{"formula": "WVN", "sg": "P2/m", "xc": "DFT-r2SCAN", "average of the 3 shortest interatomic distances from the V site [Å]": 2.036}